Computed values

half-Heusler ScNiBi in F-43m by HSE06 => electronic contribution to the dielectric constant 17.9, refractive index n 4.23, n_max − n_min 0.000, below-bandgap Fresnel reflectance 0.382, clamped-ion polarisability 12.1 Å³ per formula unit
Rb2SnSi3O9 in P63/m by r2SCAN => electronic contribution to the dielectric constant 2.67, ionic part of the relative permittivity 3.98, refractive index n 1.63, n_max − n_min 0.009, below-bandgap Fresnel reflectance 0.058, clamped-ion polarisability 18.2 Å³ per formula unit